When an In atom (bonded to 5 O at 2.09 to 2.20 Å) in amorphous In-Ga-Zn oxide (In:Ga:Zn = 2:1:1) (defect-free, quenched sample 5) is calculated with HSE06 on r2SCAN geometries (remark: such values missed their lab check, which had only other elements; a learned potential made the glass), the ¹¹⁵In C_Q is 166 MHz. When an In atom (with a share of the trapped electrons; neighbours O at 2.19, 2.21, 2.27 and 2.40 Å; nearest metal Zn at 3.09 Å; 2.66 Å from the defect) at interstitial H (charge -1; as a hydroxyl; nearest metals Ga at 2.3 Å, Ga at 2.4 Å, Zn at 2.4 Å, In at 2.6 Å and Zn at 2.7 Å) in amorphous form of InGaZnO<sub>4</sub> is calculated with HSE06 on r2SCAN geometries (remark: such values missed their lab check, which had only other elements; a learned potential made the glass; it may ionize in a larger cell; metals trap two of the electrons, and in HSE06 such forms are almost never as stable as charge +1; includes a lasting rearrangement of the glass), the ¹¹⁵In C_Q is 145 MHz and the EFG tensor asymmetry is 0.46.